Computed values

Ag3Mo2O8 (Cmce) by r2SCAN meta-GGA => magnetic moment per atom 0.08 μ_B/atom